First-principles data

At the r2SCAN level, Cu1 Si1 Y1 in P6$_{3}$/mmc shows a density of 5.37 g/cm³, an energy above competing phases of -82 meV/atom, a cohesive energy of 4.96 eV/atom and a states at Fermi level of 0.41 per eV per atom. According to r2SCAN, Cd1 O9 Sr3 Zn5 in Cc has a theoretical band gap of 1.6 eV. At the r2SCAN+rVV10 level, Cl1 Cs1 F2 in P4/mmm shows a density of 3.49 g/cm³, an energy above competing phases of 66 meV/atom and a cohesive energy of 2.83 eV/atom. According to r2SCAN, BaNi2Sb2 in I4/mmm has a share of sunlight that a flat surface absorbs of 48 % and a transmittance of daylight through a film 200 nm thick of 0.0 %. At the PBEsol with the coupling to phonons level, ScCuSi in P63mc shows a Sommerfeld coefficient γ of 1.13 mJ/(mol K²). According to an optimally tuned hybrid (PBE-based), Li2 N2 Th1 in P$\bar{3}$m1 has a tuned share of exact exchange at short range of 16.4 % and a spread of the Wannier function that it's tuned on of 2.03 Å². According to r2SCAN+rVV10, BeF2 in P6/m has a density of 1.71 g/cm³, an energy above competing phases of 25 meV/atom and a cohesive energy of 5.39 eV/atom. Measurements on BeF2 (amorphous) find a density of 1.986 g/cm³ (298 K). Measurements on BeF2 (phase not stated) find a cohesive energy of 359.4 kcal/mol. At the HSE06 level, Se3 Sn2 Sr1 in P$\bar{3}$m1 shows a theoretical least direct gap of 0.79 eV. According to linear response in PBEsol, Sn1 Te1 Th2 in R$\bar{3}$m has an electron-phonon coupling λ of 0.34. According to LDA, Zn2VN3 in Cmc21 has a formation energy of -0.7 eV/atom. According to r2SCAN+rVV10, averaged at 300 K, orthorhombic silicon disulfide in Ibam has a mean hole mass of 1.81 mₑ. At the r2SCAN+rVV10 level, Ag1 S2 Sc1 in R$\bar{3}$m (remark: without LO-TO splitting) shows a highest zone-center phonon frequency of 306 cm-1.